* Zn4Al [R-3m], (0001) surface, 10.9 Å film: HSE06 calculated band gap 0.00 eV
* beta-strontium disilicide [I4<sub>1</sub>/amd, No. 141], point defect Zr<sub>Sr</sub>, substitution level 1/10: PBEsol substitution energy 0.65 eV
* MnAu<sub>3</sub>, (0001) film, film thickness ~9 Å: PBEsol (remark: not the ground state) net moment 1.12 μB/atom
* Mg<sub>6</sub>Ir<sub>2</sub>Rh (10-10) [P-3m1, No. 164], thickness t = 7.8 Å: r2SCAN surface energy 1.59 J/m2
* Co<sub>2</sub>Ni (100) [I4/mmm, No. 139], thickness t = 4.9 Å: r2SCAN work function 4.53 eV
* RaPo<sub>3</sub> (100) [P4/mbm, No. 127], thickness t = 12.3 Å: BEEF-vdW electron affinity 4.12 eV
* YScN<sub>2</sub> (001) [I4<sub>1</sub>/amd, No. 141], thickness t = 7.0 Å: PBEsol surface energy 1.16 J/m2
* Zr<sub>4</sub>Co<sub>3</sub>NiGe<sub>4</sub> [I-42m, No. 121]: r2SCAN (remark: doubtful: it includes the strain energy of another functional's geometry) energy of formation -0.70 eV/atom
* Sc<sub>8</sub>Si<sub>3</sub>Te<sub>4</sub>Se [R-3m, No. 166], neutral point defect Te<sub>Si</sub>, supercell size: 32 atoms, reference: pure elements: r2SCAN defect formation energy -0.91 eV
* Cu4Al3 [R-3]: HSE06 energy of formation -0.21 eV/atom
* HfZrCoNi [Amm2]: PET-OMat-S (machine-learned potential) lowest optical phonon at the zone centre (negative if imaginary) 108.5 cm⁻¹
* Ni<sub>4</sub>Zn<sub>3</sub>Ga [Pmma, No. 51], neutral point defect Va<sub>Ga</sub>, supercell size: 32 atoms, reference: pure elements: SevenNet-0 (machine-learned potential) defect formation energy 2.12 eV
* ordered Sn<sub>0.2</sub>Ge<sub>0.8</sub>Se<sub>0.4</sub>Te<sub>0.6</sub> (11-20) [R3m, No. 160], thickness t = 4.1 Å: MACE-MPA-0 (machine-learned potential) surface energy 0.13 J/m2
* Sc<sub>4</sub>ZrCu<sub>5</sub> (110) [P4/mmm, No. 123], thickness t = 9.0 Å: HISS density of states within about 0.2 eV of the Fermi level 0.709 states/eV per atom
* Y<sub>6</sub>SiS<sub>5</sub> [C2/m, No. 12], point defect In<sub>Y</sub> (site 1 of 2), substitution level 1/18: r2SCAN+D3(BJ)-ATM substitution energy 3.50 eV
* TlCu<sub>3</sub>S<sub>2</sub> (100) [C2/m, No. 12], thickness t = 13.3 Å: PBEsol electron affinity 3.86 eV
* PdCu2Zn3 [P4/mmm]: r2SCAN density of states within about 0.4 eV of the Fermi level 0.287 states/eV per atom
* SrAg<sub>3</sub>Al<sub>2</sub> [P6/mmm, No. 191]: PET-OMAD-S (machine-learned potential) shear modulus (Hill average) 32.74 GPa, Young's modulus (Hill average) 85.08 GPa, elastic constant C11 100.5 GPa, elastic constant C12 46.13 GPa, elastic constant C13 53.78 GPa, elastic constant C33 137.4 GPa
* La<sub>2</sub>ScZrAs<sub>4</sub> [P2/m, No. 10]: BEEF-vdW density of states within about 0.4 eV of the Fermi level 0.316 states/eV per atom
* ordered Mg<sub>0.5</sub>Cd<sub>0.5</sub>Zn<sub>2</sub>Rh<sub>4</sub>Ge [I4/mmm, No. 139]: PET-OMat-S (machine-learned potential) shear modulus (Hill average) 74.71 GPa, Young's modulus (Hill average) 193.9 GPa, highest zone-centre vibration of the computed cell 303.9 cm⁻¹, energy of mixing from MgRh4Zn2Ge and CdRh4Zn2Ge in the P4/mmm structure 2.505 meV/atom, Poisson's ratio (Hill average) 0.298, longitudinal speed of sound in a polycrystal 5.123 km/s
* ZnVO<sub>3</sub> [Cmcm, No. 63]: PET-OMat-S (machine-learned potential) bulk modulus 118 GPa
* WNi<sub>3</sub> [I4/mmm, No. 139]: HSE06 density of states within about 0.4 eV of the Fermi level 0.487 states/eV per atom
* 6H-zinc monosulfide, neutral point defect Va<sub>Zn</sub> (site 2 of 3), Zn-rich environment, 36 atoms per supercell: SevenNet-l3i5 (machine-learned potential) defect formation energy 3.87 eV
* ZrSn<sub>2</sub>S<sub>2</sub>Se<sub>4</sub> [Cm, No. 8]: r2SCAN+D3(BJ) volume 25.3 Å³/atom